PBEsol predicts that the band of the Si-H stretch of SiH bonded to Cl and two O (one mode per cell) at the reacting site after the step O-SiHCl2* + H2O → O-SiHCl(OH)* + HCl (earlier: SiHCl3 binds at O-H and loses Cl as HCl) on amorphous SiO2 slab bearing 4.1 OH per square nanometer of surface (in-plane cell area of 1.5 nm²) (remark: one small patch, and a learned potential made the glass; the product may have lower forms) has an avg. bond length (stretching bonds) of 1.479 Å.

PBEsol predicts that the band of the C-C stretch of CH3 bonded to C (one mode per cell) at the reacting site after the step Hf(NEtMe)4 → Hf(NEtMe)3* + NEtMe* on pristine Si(100) in the p(2×2) asymmetric-dimer structure (in-plane cell area of 1.2 nm²) (remark: the product may have lower forms) has an avg. bond length (stretching bonds) of 1.517 Å.